When Al6N8SnZn (Pm) is calculated with SevenNet-l3i5 (machine-learned potential), the V/N is 11.4 Å^3/atom.
We ran GLLB-SC on an isolated sheet of Br4CdZn and found that its calculated electronic band gap is 5.41 eV.
We ran PBE+U on Li2Na3NiO4 (Pmn21) and found that its maximum atom-resolved spin moment is 2.020 μB.
When aluminum niobate (Imm2) (+3% isotropic strain within the (001) plane) is calculated with DFT (PBEsol) (remark: doubtful), the directionally averaged hole effective mass (harmonic mean) is 2.931 m0.
When CuFeLa4O8 (Cmmm) (+1.6% isotropic strain within the (010) plane) is calculated with DFT (PBEsol), the maximum atom-resolved spin moment is 2.682 μB, the E_strained − E_unstrained is 6.608 meV/atom and the average in-plane stress (σ_xx + σ_yy)/2 (tensile > 0) is 4.778 GPa.
We ran DFT (PBEsol) on N3NbTaTi (P-6) and found that its V/N is 10.9 Å^3/atom.
We ran DFT (PBE) on Ge12HoNi4 (Im-3) and found that its formation energy is -0.18 eV/atom.
We ran DFT (PBE) on MgO3Zn2 (Imm2) (-1% axial strain in the [010] direction) and found that its V/N is 12.3 Å^3/atom.